{"formula": "ZnBeSe2", "sg": "Pmn21", "case": "(100) surface", "xc": "DFT-r2SCAN", "ionization potential [eV]": 6.01}
{"formula": "two-layer pseudowollastonite (CaSiO₃)", "case": "(10-1) face", "xc": "DFT-r2SCAN", "ionization potential [eV]": 7.09}
{"formula": "cubic BiSc₃O₆", "sg": "Ia-3, cubic", "case": "(111) face", "xc": "DFT-r2SCAN", "ionization potential [eV]": 5.06}
{"formula": "NaCa3AlAs2Se2", "sg": "P2/m", "case": "(001) surface", "xc": "r²SCAN+rVV10", "ionization potential [eV]": 3.06}
{"formula": "trigonal CdP₂O₆N₂H₆", "sg": "P-3, trigonal", "case": "(01-11) face", "xc": "r²SCAN+D4", "ionization potential [eV]": 6.92}
{"formula": "brownmillerite Sr2In2O5", "sg": "Ima2", "case": "(010) surface", "xc": "DFT-r2SCAN", "ionization potential [eV]": 5.71}
{"formula": "orthorhombic LaBi₂Cu₃O₃S₃", "sg": "Pmmn, orthorhombic", "case": "(012) face", "xc": "DFT-r2SCAN", "ionization potential [eV]": 3.83}
{"formula": "monoclinic NaCu₂VO₄", "sg": "C2/c, monoclinic", "case": "(31-2) face", "xc": "DFT-r2SCAN", "ionization potential [eV]": 4.73}
{"formula": "Cs3LaF6", "sg": "Ia-3", "case": "(111) surface", "xc": "r²SCAN+rVV10", "ionization potential [eV]": 7.06}
{"formula": "orthorhombic LaBO₃", "sg": "Pnma, orthorhombic", "case": "(011) face", "xc": "DFT-r2SCAN", "ionization potential [eV]": 5.70}
{"formula": "tetragonal Zn₄O₃S", "sg": "I-42m, tetragonal", "case": "(102) face", "xc": "DFT-r2SCAN", "ionization potential [eV]": 6.16}
{"formula": "orthorhombic CuGaTe₂", "sg": "Pna2₁, orthorhombic", "case": "(010) face", "xc": "r²SCAN+rVV10", "ionization potential [eV]": 4.82}
{"formula": "monoclinic Be₂GeSiBN₅", "sg": "C2, monoclinic", "case": "(301) face", "xc": "DFT-r2SCAN", "ionization potential [eV]": 5.48}
{"formula": "rhombohedral TlFe(CO₃)(SeO₃)", "sg": "R-3, rhombohedral", "case": "(0001) face", "xc": "r²SCAN+U+rVV10", "ionization potential [eV]": 5.54}
{"formula": "tetragonal Na₃TaS₄", "sg": "P-42₁c, tetragonal", "case": "(101) face", "xc": "DFT-r2SCAN", "ionization potential [eV]": 4.97}
{"formula": "cubic HgIr₂Se₄", "sg": "Fd-3m, cubic", "case": "(111) face", "xc": "DFT-r2SCAN", "ionization potential [eV]": 4.83}
{"formula": "orthorhombic PtSbAs", "sg": "Pca2₁, orthorhombic", "case": "(010) face", "xc": "r²SCAN+rVV10", "ionization potential [eV]": 5.18}
{"formula": "orthorhombic Ba₃AgCu₂S₃F₃", "sg": "Pmmn, orthorhombic", "case": "(012) face", "xc": "DFT-r2SCAN", "ionization potential [eV]": 3.42}
{"formula": "rhombohedral (XeF₂)(TeF₆)", "sg": "R-3, rhombohedral", "case": "(01-12) face", "xc": "r²SCAN+rVV10", "ionization potential [eV]": 8.45}
{"formula": "wurtzite ZnTe", "sg": "P6₃mc, hexagonal", "case": "(11-20) face", "experiment": "ZnTe (cubic): ionisation energy 5.76 eV (298 K, photoelectric threshold)", "xc": "DFT-r2SCAN", "ionization potential [eV]": 5.44}
{"formula": "rhombohedral RbNiVO₄", "sg": "R-3, rhombohedral", "case": "(0001) face", "xc": "r²SCAN+U", "ionization potential [eV]": 4.14}
{"formula": "orthorhombic ScSbO₃", "sg": "Pnma, orthorhombic", "case": "(001) face", "xc": "DFT-r2SCAN", "ionization potential [eV]": 5.41}
{"formula": "hexagonal AlNbO₃", "sg": "P-6m2, hexagonal", "case": "(0001) face", "xc": "DFT-r2SCAN", "ionization potential [eV]": 4.69}
{"formula": "rhombohedral CuBe₄AlO₆", "sg": "R-3m, rhombohedral", "case": "(01-12) face", "xc": "r²SCAN+U", "ionization potential [eV]": 5.02}